Simulation summary

We ran PBEsol on CsK$_{5}$S$_{6}$ [Amm2, #38] and found that its average electron effective mass is 0.53 mₑ.

When Ga$_{2}$AlN$_{3}$ [I$\bar{4}$m2, #119] is calculated with PBEsol, the average electron effective mass is 0.21 mₑ.

When hexagonal BN (ε$_{biax}$ = +1.2% in the (0001) plane) is calculated with rev-vdW-DF2, the average electron effective mass is 0.52 mₑ.

We ran PBE+D3 on orthorhombic HgO (shear strain of +2.25% between the [001] and [100] directions) (remark: doubtful) and found that its average electron effective mass is 1.26 mₑ.

When an ultrathin sheet of TiHfS$_{4}$ (keeping the HfTiSe$_{4}$ lattice) is calculated with PBEsol (remark: doubtful), the average electron effective mass is 0.44 mₑ.

When TlCl [Cmcm, #63] (ε$_{biax}$ = -0.5% in the (100) plane) is calculated with PBE, the average electron effective mass is 0.29 mₑ. When unstrained TlCl (Pm-3m) is measured, the electron mass is 0.56 m_e (polaron mass, low temperature, cyclotron resonance).

When MgSO4 [Cmcm] (+1.8% shear strain between [010] and [100]) is calculated with PBE+D3(BJ), the average electron effective mass is 0.49 mₑ.

When AlPO4 [I-4] (-2.25% biaxial strain in the (001) plane, other dimensions held) is calculated with GLLB-SC, the average electron effective mass is 0.59 mₑ.

We ran r2SCAN on AgSrSF [P4/nmm, #129] and found that its average electron effective mass is 0.38 mₑ.

When PbZnO2 [P4mm] (-1.2% uniaxial strain along [110]) is calculated with mBJ, the average electron effective mass is 0.70 mₑ.

We ran PBEsol on GaInO$_{3}$ [R3c, #161] (shear strain of +1.8% between the [1$\bar{1}$00] and [11$\bar{2}$0] directions) and found that its average electron effective mass is 0.18 mₑ.

When Al4AsSb3 [R3m] is calculated with PBE, the average electron effective mass is 0.09 mₑ.

We ran PBE on ZrSO5 [Pnma] and found that its average electron effective mass is 1.02 mₑ.

We ran RPBE on Ge2HfSiN4O2 [P1] and found that its average electron effective mass is 0.45 mₑ.

We ran PBE on AlScO$_{3}$ [R3c, #161] (+2.4% uniaxial deformation along [11$\bar{2}$0]) (remark: doubtful) and found that its average electron effective mass is 2.77 mₑ.

When a sheet of Cd2AsI is calculated with PBE (remark: doubtful: the gap is so narrow that the bands may be inverted), the average electron effective mass is 0.04 mₑ.

We ran PBE on Ti$_{2}$PbSrO$_{6}$ [P4/mmm, #123] (remark: doubtful) and found that its average electron effective mass is 0.65 mₑ.

When ZrLaNO$_{2}$ [Pmma, #51] is calculated with PBEsol, the average electron effective mass is 0.51 mₑ.

When alpha-CsCl [Pm$\bar{3}$m, #221] is calculated with PBE, the average electron effective mass is 0.36 mₑ.

When PbSrTl$_{2}$I$_{6}$ [C2/m, #12] (ε$_{biax}$ = -4.5% in the (001) plane) is calculated with PBEsol, the average electron effective mass is 0.30 mₑ.

When YAlO3 [R32] is calculated with r2SCAN, the average electron effective mass is 0.54 mₑ.

When SnBi$_{2}$MgO$_{6}$ [Cm, #8] is calculated with PBE, the average electron effective mass is 0.70 mₑ.

We ran LDA on Zn$_{7}$S$_{6}$Se [Imm2, #44] (-1.5% equibiaxial strain in (001), other strain components zero) and found that its average electron effective mass is 0.17 mₑ.

When A-type Sc$_{2}$O$_{3}$ is calculated with r2SCAN, the average electron effective mass is 0.93 mₑ.